Computed values

Calculations on LuSc2N3 [P-3m1] with r²SCAN yield a theoretical smallest direct gap of 1.192 eV.
With PBEsol, we obtain for ordered Ta0.5Nb0.5WMo [Amm2] (uniaxial strain ε = -1% along [010]) a lattice constant a of 3.185 Å, a lattice constant b of 4.474 Å, a lattice constant c of 13.52 Å, a density of 14.37 g/cm³, a mean distance to the nearest neighbour of 2.718 Å and a shortest distance from Ta to its first shell of neighbours of 2.746 Å.